First-principles data

crystal  case  method  remark  defect relaxation volume in charge state -1 at EF = E_VBM [Å^3]  relaxation volume for q = -1, EF at the CBM [Å^3]
hexagonal GeO₂  Cl interstitial, in the lowest-energy configuration along its migration path  HSE06  a rival form or path lies close; not checked against measurements  33.6  24.6